Simulation summary

CaPo (No. 194), temperature: 300
functional: Boltzmann equation in r2SCAN+rVV10
κ_l,avg (300 K, phonon BTE, r2SCAN): 4.09 W/mK
smallest eigenvalue of the κ_L tensor at 300 K (r2SCAN-BTE): 4.04 W/mK
ratio of κ_L in the most conductive direction to that in the least conductive at 300 K (Boltzmann transport, r²SCAN): 1.04
average relative linewidth ⟨Γ/ω⟩ at 300 K from the r2SCAN phonon Boltzmann equation: 1.93 %
relative coherence contribution to the lattice thermal conductivity at 300 K (BTE, r2SCAN): 3.33 %